DFT results

Formula & Symmetry & Case & Functional & Remark & Result \\
\hline
single Cu adatom on suspended single-layer 1H-MoS$_2$ containing one S vacancy in its upper face, at 2% biaxial tension & - & - & RPBE on r²SCAN+rVV10 geometries & the same calculation in r2SCAN+rVV10 missed its lab check & binding energy (at its deepest site, against the free atom, positive if bound) 2.41 eV; energy relative to the free atom (at the transition state for passing through) 1.61 eV; energy relative to an adatom on the pristine sheet (at its deepest site) -1.59 eV; energy relative to an adatom on the pristine sheet (at the transition state for passing through) 2.43 eV \\
the gas-phase ion-pair formation e⁻ + SiMe2(SiH3) → SiMe(SiH3)⁺ + CH3⁻ + e⁻ & - & - & PBE0-D3(BJ)//ωB97X-D3(BJ) & not checked against measurements & thermochemical threshold energy at 0 K 10.59 eV \\
reaction cyclo[CH2CH2CH2CH2CH2CH]* → cyclo[CH2CH2CH2CH2CHCH]* + H* on Si-terminated hexagonal MoSi2(10-11) & - & - & harmonic transition-state theory on rev-vdW-DF2 & this method missed its lab check on barriers & log10 of the forward rate constant in s⁻¹ (200 °C) 0.1; log10 of the forward rate constant in s⁻¹ (300 °C) 2.4; log10 of the forward rate constant in s⁻¹ (400 °C) 4.0; log10 of the backward rate constant in s⁻¹ (300 °C, per site at unit coverages) 0.9 \\
GaN (gallium(III) nitride) & - & substitutional tantalum on the gallium site, charge +2, atom: N with 1 Ta at 1.95 Å and 3 Ga at 2.03 Å, 1.9 Å from the defect & HSE06 ΔSCF on r²SCAN geometries & such values missed their lab check & core-level N 1s binding-energy shift (relative to the perfect crystal) 1.36 eV \\
the reaction cyclo[CH2CH2CH2CH2CH]* → cyclo[CH2CH2CH2CHCH]* + H* on MnP-type RhSi(011) & - & - & non-spin-polarized r²SCAN+rVV10//rev-vdW-DF2 & the same calculation in rev-vdW-DF2 missed its lab check; these minima needn't be the lowest & forward barrier from the local minimum just before the transition state 1.202 eV; reverse barrier from the local minimum just after the transition state 0.302 eV \\
α-quartz SiO2 & P3221 & Al on Si's site next to N on O's site, charge +1, spin 1/2, about C1 symmetry & PBEsol on HSE06 geometries & - & net spin on all the Al atoms 0.00 electrons; net spin on all the N atoms 0.61 electrons; net spin on all the O atoms 0.37 electrons; net spin on all the Si atoms 0.02 electrons \\
clean Si(100)-p(2×2) with buckled dimers & - & Ti atom (bonded to 4 N, and to 2 Si of the surface) of intact adsorbed Ti(NMe2)4, coverage 0.85 per nm² & r²SCAN ΔSCF on r²SCAN+rVV10 geometries & not checked against measurements; partly dissociated, with a bond stretched by over 18%; less sure, as electrons probably drifted into a level that the hole pulls down; less sure for a transition metal in a compound & core-level Ti 2p3/2 binding-energy shift (relative to Ti bonded to 4 N in gaseous Ti(NMe2)4) 0.12 eV; final-state (screening) part of the Ti 2p3/2 shift (relative to Ti bonded to 4 N in gaseous Ti(NMe2)4) -2.76 eV \\
Cu (copper) & Fm$\bar{3}$m & pair of substitutional ruthenium (replacing copper) and interstitial hydrogen atoms, 108-site supercell, 4.01 Å apart, sharing 1 host neighbour, H beside 6 Cu & r²SCAN & - & change in the relaxation volume on pairing 0.1 Å³; largest displacement of a host atom 0.05 Å; Bader charge of Ru -0.26 e; shortest Ru-Cu distance 2.54 Å; displacement of Ru off the lattice site 0.01 Å; Bader charge of H -0.28 e \\
amorphous GaZnO_x (Ga/Zn = 2/1) & - & O atom (bonded to 1 Ga and 2 Zn; 3.49 Å from the defect) at interstitial H (charge -1; as a hydroxyl; nearest metals Ga at 2.5 Å, Ga at 2.5 Å, Zn at 2.9 Å, Ga at 3.0 Å and Ga at 3.2 Å) & HSE06 on r²SCAN geometries & such values missed their lab check; a learned potential made the glass; metals trap two of the electrons, and in HSE06 such forms are almost never as stable as charge +1; includes a lasting rearrangement of the glass; the sign means little, as η is near 1 & quadrupole coupling C_Q of ¹⁷O 4.49 MHz \\
all-amorphous HfO$_2$-on-InGa$_3$Zn$_2$O$_8$ stack & - & O atom (bonded to 3 Hf at 2.02 to 2.29 Å; 2.1 Å from the defect's centre; 5.6 Å into the amorphous HfO2 from the interface) at an O vacancy (charge +2; 5.8 Å into the amorphous HfO2 from the interface) in a stack & HSE06 & one small model of the interface & intrinsic-atomic-orbital (IAO) charge of O (ground state) -0.79 e \\
intermediate in the gas-phase ligand metathesis TaF$_5$ + AlH$_3$ → TaHF$_4$ + AlH$_2$F & - & singlet, with both the old and the new bonds & ωB97M-V//ωB97X-D3(BJ) & not checked against measurements & enthalpy at 298 K relative to the separated reactants -127.7 kJ/mol \\
N on O's site in amorphous InGaZnO4 (cooled at 270 K/ps) & - & at an O site originally bonded to Ga at 1.84 Å, Zn at 2.05 Å, In at 2.14 Å, Zn at 2.18 Å, Fermi level at the conduction band minimum, against ½N2 and ½O2 & HISS & a learned potential made the glass; not checked against measurements, and a related check on crystals missed; one site in one model & formation energy (charge +1) 7.01 eV; formation energy (charge -1) 3.58 eV \\
gaseous IrFCl & - & name: chlorofluoroiridium & ωB97M-V//ωB97X-D3(BJ) & the doublet is spin-contaminated, so the true gap may differ much & electronic energy of the doublet relative to the quartet 0.49 eV \\
amorphous In-Ga-Zn-O (In:Ga:Zn = 5:1:3) & - & Zn atom (bonded to 4 O; to 5 O without the defect; 3.61 Å from the defect) at an O vacancy holding two H (charge 0; as two H on metals; the missing O was bonded to 3 In and 1 Zn; nearest metals In at 2.0 Å, In at 2.5 Å, Zn at 2.5 Å, In at 2.7 Å and In at 2.8 Å) & HSE06 on r²SCAN geometries & such values missed their lab check; a learned potential made the glass; includes a lasting rearrangement of the glass & quadrupole coupling C_Q of ⁶⁷Zn 32.6 MHz \\
cerium-doped HfO$_2$ in the polar Pca2_1 phase, Ce on 6.25% of cation sites & - & (001) film at +1% biaxial strain, one quasi-random Hf30Ce2O64 cell & r²SCAN+rVV10 & - & mean Born effective charge of Ce 5.45 e; mean Born effective charge of Hf 5.23 e; mean Born effective charge of O -2.62 e \\
the gas-phase dissociation Ru(CO)4(SMe2) → Ru(CO)4 + Me2S & - & - & r²SCAN-D4//ωB97X-D3(BJ) & not checked against measurements & bond dissociation energy at 0 K 1.18 eV \\